DFT (PBEsol) predicts that W4Cr3 (R-3m, No. 166) has a ΔEf of 0.11 eV/atom.